DFT results

akimotoite (MgSiO3)
functional: HSE06@PBE
computed bandgap energy: 8.00 eV
observed: MgSiO3 (enstatite, Pbca): band gap 8.8 eV (300 K, normal-incidence specular reflectance)